1. monoclinic CaAg11Zn (C2/m): r²SCAN electrons per atom (filled shells, Ag 4d) 9.9, band centre from the Fermi level (filled shells, Ag 4d) -4.84 eV, electrons per atom (filled shells, Zn 3d) 10, band centre from the Fermi level (filled shells, Zn 3d) -7.66 eV
2. tetragonal Sr2Cu3O4I2 (I4/mmm): r2SCAN + spin-orbit coupling spin magnetisation 0.05 T
3. monoclinic LiTl3Ce2Se6 (C2/m): r2SCAN+rVV10 energy above hull 24 meV/atom, cohesive energy 4.08 eV/atom, density 6.67 g/cm³, formation energy with spin-orbit coupling -1.254 eV/atom
4. Ir2TaAl (P4/mmm): r²SCAN elastic constant (C11) 493 GPa, elastic constant (C12) 147 GPa, elastic constant (C13) 188 GPa, elastic constant (C33) 443 GPa, elastic constant (C44) 163 GPa, elastic constant (C66) 112 GPa
5. Sr3Mn2IrO9 (P-3m1): r2SCAN+U mean Bader charge (Sr) 1.64 e, mean Bader charge (Mn) 1.86 e, mean Bader charge (Ir) 2.18 e, mean Bader charge (O) -1.20 e
6. orthorhombic BaEuZnS3 (Cmcm): r2SCAN+rVV10 mean Bader basin volume (Ba) 27.0 Å³, mean Bader basin volume (Eu) 18.9 Å³, mean Bader basin volume (Zn) 13.2 Å³, mean Bader basin volume (S) 30.7 Å³
7. orthorhombic TaIr (Pmma): r²SCAN electrons per atom (filled shells, Ta 5d) 3.9, band centre from the Fermi level (filled shells, Ta 5d) -2.95 eV, electrons per atom (filled shells, Ir 5d) 7.9, band centre from the Fermi level (filled shells, Ir 5d) -3.45 eV
8. tetragonal Sr2Y2Sn2S (I4/mmm): r²SCAN states at Fermi level with spin-orbit coupling 0.17 per eV per atom